Relaxed structures from a DFT study of Ni at the coincidence interface of Mo(110) with Si-terminated 3C-SiC(111)

They can include metastable forms and reference structures, such as a clean host or a free molecule. Learned potentials proposed many of the starting structures, and made any amorphous part.

A periodic cell (C40Mo70NiSi40), relaxed in r2SCAN with the first 32 atoms held:
151
Lattice="-2.7286 7.7175 0 -10.9142 0 0 0.1092 -0.5503 23.1472" pbc="T T T"
Si -10.949 0.038 20.033
Si -5.492 0.038 20.033
Si -10.917 6.227 20.016
Si -5.46 6.227 20.016
Si -8.182 1.572 20.094
Si -2.725 1.572 20.094
Si -10.912 3.148 20.081
Si -5.455 3.148 20.081
Si -8.202 4.701 20.083
Si -2.745 4.701 20.083
C -7.278 0.025 20.551
C -1.821 0.025 20.551
C -10.006 4.699 20.576
C -4.549 4.699 20.576
C -12.711 6.24 20.667
C -7.254 6.24 20.667
C -10.028 1.592 20.796
C -4.571 1.592 20.796
C -7.26 3.145 20.77
C -1.803 3.145 20.77
Mo -10.318 -0.107 22.623
Mo -4.861 -0.107 22.623
Mo -8.581 2.448 22.64
Mo -3.124 2.448 22.64
Mo -12.339 5.031 22.587
Mo -6.882 5.031 22.587
Mo -7.63 -0.115 22.688
Mo -2.173 -0.115 22.688
Mo -11.343 2.441 22.689
Mo -5.886 2.441 22.689
Mo -9.587 5.02 22.696
Mo -4.13 5.02 22.696
Mo -9.619 1.729 1.713
Mo -6.882 1.746 1.677
Mo -4.162 1.73 1.712
Mo -1.425 1.744 1.677
Mo -10.561 4.295 1.667
Mo -7.826 4.314 1.702
Mo -5.104 4.297 1.667
Mo -2.37 4.313 1.706
Mo -11.471 6.864 1.705
Mo -8.71 6.885 1.715
Mo -6.01 6.866 1.707
Mo -3.251 6.885 1.718
Mo -10.56 0.462 3.911
Mo -7.831 0.463 3.928
Mo -5.104 0.474 3.908
Mo -2.37 0.467 3.935
Mo -11.466 3.033 3.918
Mo -8.736 3.038 3.902
Mo -6.008 3.041 3.913
Mo -3.273 3.041 3.904
Mo -12.36 5.604 3.921
Mo -9.645 5.622 3.918
Mo -6.911 5.61 3.909
Mo -4.186 5.622 3.931
Mo -9.671 1.757 6.136
Mo -6.937 1.783 6.121
Mo -4.217 1.786 6.144
Mo -1.47 1.77 6.13
Mo -10.542 4.329 6.124
Mo -7.848 4.338 6.121
Mo -5.083 4.343 6.117
Mo -2.381 4.331 6.136
Mo -11.478 6.919 6.121
Mo -8.76 6.926 6.137
Mo -6.026 6.936 6.104
Mo -3.285 6.909 6.139
Mo -6.866 5.673 8.234
Mo -8.774 3.05 8.336
Mo -12.339 5.54 8.342
Mo -10.628 0.445 8.417
Mo -7.941 0.537 8.381
Mo -2.472 0.532 8.408
Mo -5.235 0.558 8.4
Mo -11.432 3.029 8.362
Mo -3.326 3.085 8.372
Mo -6.029 3.155 8.351
Mo -9.628 5.688 8.367
Mo -4.159 5.7 8.421
Ni -8 4.534 10.238
Mo -7.01 6.697 10.523
Mo -9.932 1.579 10.594
Mo -4.343 1.669 10.559
Mo -7.004 2.387 10.58
Mo -1.875 3.058 10.607
Mo -4.669 4.536 10.607
Mo -10.442 4.579 10.552
Mo -12.899 6.249 10.608
Mo -7.043 -0.227 10.653
Mo -1.619 -0.041 10.673
Si -10.942 3.05 12.533
Si -8.177 4.62 12.452
Si -2.755 4.623 12.509
Si -10.899 -0.013 12.591
Si -5.435 0.015 12.575
Si -8.206 1.477 12.568
Si -2.721 1.525 12.579
Si -5.453 3.071 12.572
Si -10.951 6.14 12.559
Si -5.457 6.183 12.553
C -7.282 3.055 13.131
C -9.996 4.597 13.12
C -7.276 -0.044 13.174
C -1.798 -0.004 13.196
C -10.004 1.527 13.168
C -4.533 1.545 13.204
C -1.823 3.079 13.169
C -4.552 4.628 13.155
C -12.74 6.155 13.191
C -7.269 6.161 13.163
Si -7.281 3.08 15.037
Si -10.004 4.628 15.028
Si -7.276 -0.011 15.06
Si -1.817 0.009 15.073
Si -10.009 1.552 15.062
Si -4.546 1.555 15.081
Si -1.826 3.098 15.056
Si -4.552 4.64 15.05
Si -12.735 6.174 15.068
Si -7.273 6.176 15.051
C -11.814 4.631 15.649
C -6.365 4.625 15.641
C -9.091 0.013 15.651
C -3.631 0.013 15.659
C -6.37 1.543 15.66
C -0.91 1.558 15.667
C -9.093 3.096 15.652
C -3.638 3.106 15.669
C -9.086 6.17 15.65
C -3.632 6.18 15.663
Si -9.093 0.027 17.548
Si -6.369 4.647 17.544
Si -11.82 4.65 17.548
Si -3.636 0.025 17.551
Si -6.377 1.568 17.563
Si -0.918 1.573 17.567
Si -9.1 3.117 17.563
Si -3.644 3.12 17.572
Si -9.096 6.188 17.553
Si -3.64 6.191 17.561
C -10.899 0.032 18.149
C -5.442 0.029 18.147
C -10.916 6.199 18.118
C -5.462 6.195 18.119
C -8.197 1.585 18.178
C -2.74 1.585 18.18
C -10.917 3.105 18.176
C -5.463 3.102 18.174
C -8.167 4.652 18.167
C -2.708 4.655 18.17

A periodic cell (C40Mo70NiSi40), relaxed in r2SCAN with the first 32 atoms held:
151
Lattice="-2.7286 7.7175 0 -10.9142 0 0 0.1092 -0.5503 23.1472" pbc="T T T"
Si -10.949 0.038 20.033
Si -5.492 0.038 20.033
Si -10.917 6.227 20.016
Si -5.46 6.227 20.016
Si -8.182 1.572 20.094
Si -2.725 1.572 20.094
Si -10.912 3.148 20.081
Si -5.455 3.148 20.081
Si -8.202 4.701 20.083
Si -2.745 4.701 20.083
C -7.278 0.025 20.551
C -1.821 0.025 20.551
C -10.006 4.699 20.576
C -4.549 4.699 20.576
C -12.711 6.24 20.667
C -7.254 6.24 20.667
C -10.028 1.592 20.796
C -4.571 1.592 20.796
C -7.26 3.145 20.77
C -1.803 3.145 20.77
Mo -10.318 -0.107 22.623
Mo -4.861 -0.107 22.623
Mo -8.581 2.448 22.64
Mo -3.124 2.448 22.64
Mo -12.339 5.031 22.587
Mo -6.882 5.031 22.587
Mo -7.63 -0.115 22.688
Mo -2.173 -0.115 22.688
Mo -11.343 2.441 22.689
Mo -5.886 2.441 22.689
Mo -9.587 5.02 22.696
Mo -4.13 5.02 22.696
Mo -9.608 1.707 1.713
Mo -6.871 1.725 1.675
Mo -4.146 1.711 1.711
Mo -1.409 1.727 1.677
Mo -10.546 4.276 1.667
Mo -7.816 4.293 1.701
Mo -5.093 4.275 1.664
Mo -2.356 4.295 1.705
Mo -11.457 6.844 1.705
Mo -5.999 6.844 1.705
Mo -8.696 6.865 1.715
Mo -3.24 6.862 1.717
Mo -10.533 0.429 3.916
Mo -7.804 0.42 3.927
Mo -5.078 0.423 3.904
Mo -2.347 0.424 3.929
Mo -11.441 2.992 3.916
Mo -8.707 3.002 3.905
Mo -5.985 2.998 3.913
Mo -3.25 2.997 3.902
Mo -12.337 5.558 3.913
Mo -9.618 5.572 3.927
Mo -6.883 5.565 3.909
Mo -4.161 5.581 3.924
Mo -9.646 1.717 6.139
Mo -6.885 1.719 6.1
Mo -4.174 1.731 6.126
Mo -1.431 1.714 6.133
Mo -10.504 4.27 6.143
Mo -7.803 4.27 6.147
Mo -5.066 4.272 6.113
Mo -2.344 4.27 6.128
Mo -8.694 6.842 6.115
Mo -11.44 6.858 6.119
Mo -5.991 6.859 6.104
Mo -3.247 6.858 6.121
Mo -7.833 0.457 8.236
Mo -5.074 0.407 8.332
Mo -2.405 0.477 8.339
Mo -12.305 5.494 8.307
Mo -4.164 5.611 8.313
Mo -10.567 0.38 8.426
Mo -11.397 2.986 8.421
Mo -8.705 2.972 8.408
Mo -5.956 2.96 8.398
Mo -3.26 3.013 8.394
Mo -6.869 5.492 8.384
Mo -9.565 5.621 8.408
Ni -11.349 6.869 10.24
Mo -6.745 0.528 10.503
Mo -2.505 5.82 10.51
Mo -1.706 -0.075 10.625
Mo -10.001 1.636 10.61
Mo -4.385 1.695 10.579
Mo -10.123 4.526 10.601
Mo -4.837 4.589 10.553
Mo -7.328 3.239 10.676
Mo -1.906 3.159 10.675
Mo -7.386 6.332 10.652
Si -11.024 6.282 12.448
Si -0.056 0.013 12.54
Si -8.226 1.604 12.526
Si -10.988 3.127 12.534
Si -8.275 4.724 12.53
Si -5.51 6.203 12.546
Si -5.487 0.063 12.602
Si -2.766 1.566 12.58
Si -5.523 3.123 12.558
Si -2.818 4.646 12.645
C -10.052 1.577 13.128
C -10.088 4.713 13.11
C -1.864 0.029 13.184
C -7.324 0.063 13.162
C -4.582 1.6 13.184
C -1.864 3.108 13.191
C -7.343 3.161 13.157
C -4.621 4.654 13.21
C -12.789 6.215 13.201
C -7.319 6.234 13.182
Si -7.314 0.056 15.05
Si -10.043 1.589 15.033
Si -7.326 3.145 15.044
Si -10.056 4.693 15.019
Si -1.856 0.04 15.068
Si -4.581 1.602 15.075
Si -1.855 3.127 15.075
Si -4.6 4.675 15.086
Si -12.771 6.222 15.071
Si -7.311 6.224 15.066
C -9.14 3.145 15.636
C -9.125 6.224 15.647
C -9.123 0.059 15.651
C -3.666 0.056 15.66
C -6.403 1.602 15.657
C -0.938 1.584 15.663
C -3.668 3.138 15.681
C -11.853 4.671 15.654
C -6.407 4.674 15.666
C -3.668 6.217 15.673
Si -9.112 0.054 17.545
Si -11.842 4.675 17.55
Si -3.656 0.051 17.552
Si -6.397 1.598 17.561
Si -0.934 1.592 17.565
Si -9.127 3.143 17.554
Si -3.662 3.141 17.579
Si -6.394 4.675 17.557
Si -9.12 6.217 17.55
Si -3.661 6.216 17.565
C -5.461 0.054 18.146
C -10.936 6.222 18.118
C -5.481 6.219 18.124
C -10.913 0.052 18.151
C -8.215 1.61 18.176
C -2.754 1.604 18.183
C -10.936 3.124 18.175
C -5.481 3.126 18.179
C -8.191 4.675 18.167
C -2.726 4.675 18.173

A periodic cell (C40Mo69NiSi40), relaxed in r2SCAN with the first 32 atoms held:
150
Lattice="-2.7286 7.7175 0 -10.9142 0 0 0.1092 -0.5503 23.1472" pbc="T T T"
Si -10.949 0.038 20.033
Si -5.492 0.038 20.033
Si -10.917 6.227 20.016
Si -5.46 6.227 20.016
Si -8.182 1.572 20.094
Si -2.725 1.572 20.094
Si -10.912 3.148 20.081
Si -5.455 3.148 20.081
Si -8.202 4.701 20.083
Si -2.745 4.701 20.083
C -7.278 0.025 20.551
C -1.821 0.025 20.551
C -10.006 4.699 20.576
C -4.549 4.699 20.576
C -12.711 6.24 20.667
C -7.254 6.24 20.667
C -10.028 1.592 20.796
C -4.571 1.592 20.796
C -7.26 3.145 20.77
C -1.803 3.145 20.77
Mo -10.318 -0.107 22.623
Mo -4.861 -0.107 22.623
Mo -8.581 2.448 22.64
Mo -3.124 2.448 22.64
Mo -12.339 5.031 22.587
Mo -6.882 5.031 22.587
Mo -7.63 -0.115 22.688
Mo -2.173 -0.115 22.688
Mo -11.343 2.441 22.689
Mo -5.886 2.441 22.689
Mo -9.587 5.02 22.696
Mo -4.13 5.02 22.696
Mo -9.608 1.713 1.724
Mo -6.871 1.73 1.688
Mo -4.151 1.714 1.726
Mo -1.415 1.73 1.688
Mo -10.549 4.279 1.678
Mo -7.816 4.298 1.717
Mo -5.093 4.279 1.677
Mo -2.358 4.299 1.718
Mo -11.457 6.85 1.72
Mo -8.698 6.867 1.73
Mo -6.001 6.851 1.719
Mo -3.241 6.868 1.731
Mo -10.539 0.433 3.931
Mo -5.084 0.44 3.935
Mo -11.439 3.004 3.939
Mo -8.706 3.007 3.928
Mo -5.99 3.009 3.94
Mo -3.255 3.012 3.927
Mo -12.338 5.573 3.938
Mo -9.617 5.587 3.95
Mo -6.879 5.572 3.939
Mo -4.164 5.592 3.949
Mo -7.81 0.433 3.954
Mo -2.351 0.435 3.956
Mo -11.45 6.87 6.142
Mo -8.71 6.866 6.145
Mo -5.991 6.878 6.144
Mo -9.632 1.734 6.171
Mo -6.893 1.739 6.177
Mo -4.198 1.741 6.171
Mo -1.44 1.733 6.152
Mo -10.499 4.281 6.163
Mo -7.809 4.28 6.184
Mo -5.058 4.282 6.166
Mo -2.346 4.284 6.162
Mo -3.251 6.864 6.159
Mo -7.923 0.455 8.343
Mo -6.791 5.556 8.342
Mo -10.608 0.415 8.433
Mo -5.157 0.432 8.431
Mo -2.429 0.505 8.373
Mo -11.374 3.001 8.404
Mo -3.294 3.016 8.41
Mo -12.28 5.488 8.392
Mo -9.538 5.625 8.41
Mo -4.095 5.645 8.424
Mo -8.69 3.02 8.48
Mo -5.989 3.013 8.472
Mo -1.66 -0.092 10.633
Mo -7.116 0.002 10.611
Mo -9.902 1.614 10.617
Mo -4.509 1.636 10.625
Mo -1.879 3.175 10.605
Mo -10.16 4.585 10.614
Mo -4.797 4.589 10.595
Mo -7.519 6.198 10.613
Mo -12.913 6.263 10.633
Ni -7.342 3.129 10.821
Si -5.495 0.032 12.544
Si -8.206 1.594 12.516
Si -2.774 1.576 12.511
Si -10.983 3.117 12.52
Si -5.552 3.112 12.528
Si -8.246 4.638 12.511
Si -2.819 4.677 12.502
Si -10.965 6.221 12.497
Si -5.531 6.207 12.504
Si -10.949 0.052 12.551
C -7.314 0.041 13.148
C -1.866 0.036 13.139
C -10.037 1.589 13.134
C -4.593 1.58 13.132
C -1.875 3.126 13.129
C -10.057 4.66 13.129
C -4.616 4.658 13.132
C -12.776 6.21 13.147
C -7.325 6.197 13.148
C -7.328 3.119 13.187
Si -7.312 0.04 15.038
Si -1.857 0.037 15.032
Si -10.037 1.588 15.034
Si -4.586 1.585 15.033
Si -1.861 3.127 15.027
Si -10.042 4.669 15.027
Si -4.591 4.668 15.029
Si -12.763 6.21 15.034
Si -7.309 6.205 15.037
Si -7.318 3.125 15.061
C -9.122 0.046 15.633
C -3.666 0.045 15.63
C -0.942 1.583 15.636
C -3.672 3.129 15.64
C -11.852 4.662 15.631
C -6.394 4.664 15.645
C -9.12 6.211 15.636
C -3.663 6.21 15.632
C -6.397 1.581 15.652
C -9.132 3.131 15.653
Si -9.112 0.046 17.535
Si -3.655 0.045 17.535
Si -0.937 1.589 17.549
Si -11.844 4.669 17.537
Si -6.385 4.671 17.544
Si -9.116 6.21 17.544
Si -3.659 6.211 17.542
Si -6.392 1.587 17.557
Si -9.123 3.136 17.561
Si -3.663 3.135 17.554
C -10.915 0.048 18.139
C -5.456 0.046 18.142
C -10.934 6.215 18.111
C -5.476 6.216 18.113
C -8.213 1.6 18.173
C -2.755 1.6 18.17
C -10.938 3.12 18.17
C -5.478 3.12 18.17
C -8.185 4.67 18.163
C -2.728 4.67 18.159

A periodic cell (C40Mo69NiSi40), relaxed in r2SCAN with the first 32 atoms held:
150
Lattice="-2.7286 7.7175 0 -10.9142 0 0 0.1092 -0.5503 23.1472" pbc="T T T"
Si -10.949 0.038 20.033
Si -5.492 0.038 20.033
Si -10.917 6.227 20.016
Si -5.46 6.227 20.016
Si -8.182 1.572 20.094
Si -2.725 1.572 20.094
Si -10.912 3.148 20.081
Si -5.455 3.148 20.081
Si -8.202 4.701 20.083
Si -2.745 4.701 20.083
C -7.278 0.025 20.551
C -1.821 0.025 20.551
C -10.006 4.699 20.576
C -4.549 4.699 20.576
C -12.711 6.24 20.667
C -7.254 6.24 20.667
C -10.028 1.592 20.796
C -4.571 1.592 20.796
C -7.26 3.145 20.77
C -1.803 3.145 20.77
Mo -10.318 -0.107 22.623
Mo -4.861 -0.107 22.623
Mo -8.581 2.448 22.64
Mo -3.124 2.448 22.64
Mo -12.339 5.031 22.587
Mo -6.882 5.031 22.587
Mo -7.63 -0.115 22.688
Mo -2.173 -0.115 22.688
Mo -11.343 2.441 22.689
Mo -5.886 2.441 22.689
Mo -9.587 5.02 22.696
Mo -4.13 5.02 22.696
Mo -9.61 1.718 1.727
Mo -6.872 1.733 1.689
Mo -4.155 1.717 1.728
Mo -1.419 1.733 1.689
Mo -10.554 4.283 1.677
Mo -7.821 4.303 1.72
Mo -5.098 4.284 1.68
Mo -2.364 4.302 1.716
Mo -11.461 6.853 1.721
Mo -8.701 6.871 1.731
Mo -6.005 6.854 1.723
Mo -3.246 6.873 1.731
Mo -10.55 0.44 3.931
Mo -5.086 0.442 3.946
Mo -11.451 3.012 3.936
Mo -8.72 3.014 3.925
Mo -5.997 3.014 3.941
Mo -3.264 3.016 3.928
Mo -12.348 5.579 3.936
Mo -6.893 5.581 3.945
Mo -7.812 0.437 3.954
Mo -2.36 0.437 3.962
Mo -9.625 5.593 3.957
Mo -4.177 5.595 3.955
Mo -1.45 1.74 6.148
Mo -11.465 6.89 6.143
Mo -9.643 1.743 6.154
Mo -6.91 1.743 6.165
Mo -4.199 1.737 6.169
Mo -10.515 4.296 6.153
Mo -7.796 4.309 6.195
Mo -5.078 4.307 6.167
Mo -2.357 4.296 6.161
Mo -8.725 6.882 6.171
Mo -6.011 6.87 6.185
Mo -3.263 6.874 6.162
Mo -10.61 0.418 8.421
Mo -5.166 0.421 8.432
Mo -7.913 0.499 8.391
Mo -2.439 0.533 8.372
Mo -11.406 3.005 8.414
Mo -8.737 3.02 8.435
Mo -5.952 3.044 8.427
Mo -3.273 3.041 8.414
Mo -12.291 5.514 8.378
Mo -9.596 5.647 8.38
Mo -4.136 5.645 8.422
Mo -6.848 5.546 8.478
Mo -7.031 -0.12 10.617
Mo -1.695 -0.143 10.635
Mo -9.934 1.599 10.623
Mo -4.491 1.58 10.614
Mo -7.352 3.19 10.636
Mo -1.861 3.159 10.615
Mo -10.144 4.595 10.605
Mo -4.734 4.59 10.614
Mo -12.956 6.268 10.624
Ni -7.3 6.165 10.826
Si -5.459 0.002 12.536
Si -8.205 1.556 12.501
Si -2.759 1.562 12.512
Si -10.965 3.114 12.51
Si -5.516 3.094 12.526
Si -8.235 4.691 12.506
Si -2.808 4.664 12.507
Si -10.964 6.204 12.496
Si -5.546 6.183 12.522
Si -10.954 0.037 12.555
C -7.297 0.023 13.13
C -1.864 0.017 13.141
C -10.034 1.573 13.127
C -4.572 1.561 13.133
C -7.319 3.113 13.133
C -1.858 3.117 13.127
C -4.604 4.645 13.141
C -10.046 4.659 13.129
C -12.772 6.2 13.144
C -7.314 6.197 13.207
Si -7.301 0.029 15.027
Si -1.853 0.028 15.036
Si -10.031 1.579 15.027
Si -4.576 1.575 15.033
Si -7.312 3.119 15.027
Si -1.853 3.119 15.025
Si -10.035 4.664 15.026
Si -4.584 4.66 15.033
Si -12.758 6.202 15.033
Si -7.304 6.203 15.069
C -9.114 0.039 15.626
C -3.658 0.042 15.645
C -6.393 1.576 15.636
C -0.935 1.576 15.634
C -9.122 3.123 15.639
C -3.663 3.121 15.64
C -11.845 4.655 15.63
C -6.389 4.651 15.646
C -9.118 6.205 15.646
C -3.657 6.203 15.635
Si -9.107 0.042 17.532
Si -3.65 0.044 17.541
Si -6.39 1.584 17.549
Si -0.932 1.585 17.548
Si -11.84 4.665 17.536
Si -6.382 4.662 17.543
Si -9.116 6.207 17.548
Si -3.655 6.207 17.543
Si -9.117 3.132 17.553
Si -3.659 3.131 17.555
C -10.911 0.045 18.138
C -5.455 0.045 18.142
C -10.934 6.211 18.113
C -5.474 6.211 18.113
C -8.209 1.597 18.169
C -2.75 1.599 18.173
C -10.932 3.117 18.166
C -5.474 3.114 18.17
C -8.182 4.666 18.162
C -2.724 4.666 18.159

A periodic cell (C40Mo69NiSi40), relaxed in r2SCAN with the first 32 atoms held:
150
Lattice="-2.7286 7.7175 0 -10.9142 0 0 0.1092 -0.5503 23.1472" pbc="T T T"
Si -10.949 0.038 20.033
Si -5.492 0.038 20.033
Si -10.917 6.227 20.016
Si -5.46 6.227 20.016
Si -8.182 1.572 20.094
Si -2.725 1.572 20.094
Si -10.912 3.148 20.081
Si -5.455 3.148 20.081
Si -8.202 4.701 20.083
Si -2.745 4.701 20.083
C -7.278 0.025 20.551
C -1.821 0.025 20.551
C -10.006 4.699 20.576
C -4.549 4.699 20.576
C -12.711 6.24 20.667
C -7.254 6.24 20.667
C -10.028 1.592 20.796
C -4.571 1.592 20.796
C -7.26 3.145 20.77
C -1.803 3.145 20.77
Mo -10.318 -0.107 22.623
Mo -4.861 -0.107 22.623
Mo -8.581 2.448 22.64
Mo -3.124 2.448 22.64
Mo -12.339 5.031 22.587
Mo -6.882 5.031 22.587
Mo -7.63 -0.115 22.688
Mo -2.173 -0.115 22.688
Mo -11.343 2.441 22.689
Mo -5.886 2.441 22.689
Mo -9.587 5.02 22.696
Mo -4.13 5.02 22.696
Mo -9.598 1.704 1.727
Mo -6.864 1.72 1.69
Mo -4.142 1.706 1.723
Mo -1.403 1.721 1.689
Mo -10.54 4.272 1.68
Mo -7.81 4.289 1.719
Mo -5.086 4.27 1.679
Mo -2.348 4.292 1.719
Mo -11.448 6.842 1.723
Mo -5.994 6.842 1.719
Mo -8.69 6.86 1.73
Mo -3.232 6.858 1.73
Mo -10.516 0.416 3.942
Mo -5.069 0.42 3.941
Mo -11.422 2.985 3.942
Mo -8.692 2.986 3.93
Mo -5.968 2.987 3.937
Mo -3.237 2.991 3.924
Mo -12.322 5.555 3.939
Mo -6.871 5.556 3.937
Mo -4.146 5.573 3.947
Mo -7.788 0.41 3.963
Mo -2.334 0.414 3.954
Mo -9.608 5.57 3.959
Mo -5.965 6.845 6.142
Mo -9.596 1.693 6.181
Mo -6.888 1.69 6.182
Mo -4.167 1.71 6.16
Mo -1.415 1.705 6.151
Mo -10.487 4.262 6.16
Mo -7.769 4.255 6.167
Mo -5.036 4.265 6.151
Mo -2.322 4.263 6.157
Mo -8.677 6.839 6.168
Mo -3.223 6.839 6.161
Mo -11.415 6.863 6.187
Mo -10.541 0.392 8.428
Mo -5.089 0.373 8.391
Mo -2.415 0.463 8.353
Mo -8.69 2.947 8.435
Mo -11.379 2.951 8.422
Mo -5.908 2.976 8.432
Mo -3.242 2.994 8.418
Mo -12.273 5.449 8.398
Mo -6.786 5.478 8.407
Mo -9.523 5.581 8.376
Mo -4.08 5.622 8.41
Mo -7.826 0.418 8.509
Mo -1.628 -0.079 10.608
Mo -4.549 1.624 10.618
Mo -9.979 1.666 10.631
Mo -7.353 3.191 10.628
Mo -1.903 3.2 10.617
Mo -4.749 4.638 10.605
Mo -10.254 4.712 10.6
Mo -12.845 6.319 10.626
Mo -7.623 6.298 10.61
Ni -7.357 0.022 10.867
Si -5.57 0.08 12.522
Si -8.245 1.58 12.521
Si -2.803 1.603 12.496
Si -5.551 3.144 12.513
Si -11.005 3.158 12.523
Si -8.304 4.698 12.512
Si -2.827 4.717 12.504
Si -5.572 6.246 12.482
Si -10.992 6.265 12.537
Si -10.976 0.079 12.559
C -1.896 0.066 13.131
C -10.069 1.621 13.138
C -4.624 1.608 13.124
C -7.357 3.151 13.129
C -1.901 3.156 13.127
C -10.095 4.699 13.149
C -4.637 4.7 13.119
C -7.37 6.246 13.129
C -7.348 0.071 13.202
C -12.803 6.248 13.163
Si -1.878 0.058 15.028
Si -10.057 1.608 15.036
Si -4.606 1.605 15.024
Si -7.337 3.145 15.026
Si -1.881 3.146 15.025
Si -10.064 4.692 15.039
Si -4.608 4.693 15.019
Si -12.784 6.232 15.047
Si -7.335 6.233 15.024
Si -7.33 0.06 15.066
C -9.143 0.067 15.647
C -3.686 0.064 15.625
C -6.414 1.608 15.648
C -0.961 1.602 15.635
C -9.144 3.149 15.645
C -3.691 3.149 15.633
C -11.872 4.68 15.637
C -6.415 4.685 15.623
C -9.135 6.228 15.649
C -3.683 6.23 15.634
Si -9.125 0.057 17.542
Si -3.666 0.057 17.531
Si -0.948 1.6 17.549
Si -11.855 4.679 17.54
Si -6.398 4.682 17.533
Si -9.124 6.221 17.549
Si -3.672 6.222 17.542
Si -6.402 1.604 17.554
Si -9.13 3.146 17.557
Si -3.675 3.147 17.55
C -10.926 0.057 18.142
C -5.465 0.059 18.142
C -10.944 6.224 18.114
C -5.488 6.225 18.11
C -8.221 1.611 18.175
C -2.765 1.611 18.169
C -10.945 3.129 18.168
C -5.487 3.133 18.168
C -8.192 4.679 18.162
C -2.738 4.68 18.159

A periodic cell (C40Mo70NiSi40), relaxed in r2SCAN with the first 32 atoms held:
151
Lattice="-2.7286 7.7175 0 -10.9142 0 0 0.1092 -0.5503 23.1472" pbc="T T T"
Si -10.949 0.038 20.033
Si -5.492 0.038 20.033
Si -10.917 6.227 20.016
Si -5.46 6.227 20.016
Si -8.182 1.572 20.094
Si -2.725 1.572 20.094
Si -10.912 3.148 20.081
Si -5.455 3.148 20.081
Si -8.202 4.701 20.083
Si -2.745 4.701 20.083
C -7.278 0.025 20.551
C -1.821 0.025 20.551
C -10.006 4.699 20.576
C -4.549 4.699 20.576
C -12.711 6.24 20.667
C -7.254 6.24 20.667
C -10.028 1.592 20.796
C -4.571 1.592 20.796
C -7.26 3.145 20.77
C -1.803 3.145 20.77
Mo -10.318 -0.107 22.623
Mo -4.861 -0.107 22.623
Mo -8.581 2.448 22.64
Mo -3.124 2.448 22.64
Mo -12.339 5.031 22.587
Mo -6.882 5.031 22.587
Mo -7.63 -0.115 22.688
Mo -2.173 -0.115 22.688
Mo -11.343 2.441 22.689
Mo -5.886 2.441 22.689
Mo -9.587 5.02 22.696
Mo -4.13 5.02 22.696
Mo -9.587 1.709 1.716
Mo -6.852 1.726 1.676
Mo -4.128 1.712 1.713
Mo -1.392 1.728 1.68
Mo -10.529 4.276 1.668
Mo -7.794 4.295 1.704
Mo -5.072 4.276 1.667
Mo -2.336 4.298 1.708
Mo -11.439 6.846 1.707
Mo -5.976 6.848 1.708
Mo -8.676 6.864 1.715
Mo -3.221 6.864 1.718
Mo -10.497 0.428 3.92
Mo -7.76 0.42 3.928
Mo -5.037 0.428 3.906
Mo -2.306 0.426 3.939
Mo -11.402 2.996 3.919
Mo -8.672 3 3.905
Mo -5.942 3.003 3.916
Mo -3.211 3.006 3.908
Mo -12.302 5.564 3.918
Mo -9.579 5.574 3.927
Mo -6.837 5.567 3.91
Mo -4.121 5.587 3.931
Mo -9.584 1.718 6.136
Mo -6.825 1.729 6.111
Mo -4.125 1.732 6.137
Mo -1.375 1.729 6.135
Mo -10.454 4.274 6.143
Mo -7.73 4.275 6.135
Mo -4.993 4.3 6.129
Mo -2.283 4.288 6.143
Mo -8.627 6.845 6.126
Mo -11.379 6.855 6.11
Mo -5.931 6.865 6.121
Mo -3.187 6.862 6.146
Mo -7.769 0.43 8.209
Mo -2.339 0.516 8.34
Mo -10.492 0.394 8.444
Mo -5.015 0.409 8.357
Mo -11.331 2.997 8.392
Mo -8.63 2.952 8.384
Mo -5.883 3.016 8.36
Mo -3.206 3.06 8.382
Mo -12.197 5.543 8.406
Mo -9.444 5.536 8.373
Mo -6.734 5.521 8.376
Mo -4.037 5.652 8.4
Ni -6.592 1.456 10.35
Mo -10.444 7.128 10.47
Mo -1.717 -0.063 10.627
Mo -4.224 1.649 10.567
Mo -9.99 1.658 10.635
Mo -1.861 3.181 10.622
Mo -7.499 3.626 10.61
Mo -10.251 4.53 10.577
Mo -4.75 4.653 10.608
Mo -7.585 6.426 10.601
Mo -13.026 6.189 10.687
Si -5.625 0.116 12.483
Si -8.257 1.593 12.454
Si -5.59 3.139 12.466
Si -5.598 6.24 12.513
Si -0.104 0.048 12.587
Si -2.788 1.58 12.586
Si -11.032 3.117 12.577
Si -2.879 4.653 12.566
Si -8.356 4.761 12.603
Si -11.08 6.191 12.633
C -10.09 1.586 13.149
C -4.656 1.618 13.121
C -7.397 3.163 13.119
C -4.684 4.68 13.145
C -1.915 0.039 13.193
C -7.399 0.057 13.171
C -1.917 3.132 13.19
C -10.139 4.67 13.215
C -12.87 6.199 13.212
C -7.406 6.288 13.157
Si -10.071 1.592 15.044
Si -4.627 1.608 15.028
Si -7.361 3.149 15.022
Si -4.64 4.683 15.036
Si -7.357 6.251 15.043
Si -1.896 0.046 15.071
Si -7.36 0.053 15.054
Si -1.898 3.136 15.074
Si -10.089 4.675 15.091
Si -12.822 6.214 15.086
C -3.706 0.072 15.647
C -6.44 1.605 15.639
C -6.444 4.688 15.633
C -9.165 0.052 15.657
C -0.972 1.591 15.662
C -9.161 3.135 15.663
C -3.713 3.145 15.654
C -11.896 4.671 15.677
C -9.16 6.228 15.66
C -3.712 6.216 15.668
Si -9.136 0.052 17.549
Si -3.68 0.059 17.544
Si -6.414 4.681 17.538
Si -6.417 1.601 17.552
Si -0.956 1.594 17.565
Si -9.139 3.139 17.567
Si -3.69 3.143 17.563
Si -11.869 4.675 17.564
Si -9.138 6.222 17.557
Si -3.688 6.215 17.562
C -5.478 0.06 18.145
C -10.954 6.221 18.123
C -5.503 6.224 18.118
C -10.935 0.052 18.15
C -8.23 1.605 18.179
C -2.775 1.61 18.178
C -10.952 3.124 18.179
C -5.501 3.13 18.17
C -8.205 4.677 18.166
C -2.751 4.674 18.173
